First-principles data

| Crystal | Case | Functional | Remark | Energy change from the bare film (per NH3 taken up, negative if favorable) [eV] |
|---|---|---|---|---|
| a free-standing (011) film of 8 cation layers cut from polar orthorhombic (Pca21) ZrO2 | polar axis c, with 1 NH3 taken up on each face per 38 Å² cell | PBEsol on r2SCAN+rVV10 geometries | not checked against measurements; includes the effect of the field from its faces' net charge; the bare film is only metastable; it may have no barrier to the lower form; only metastable | -1.100 |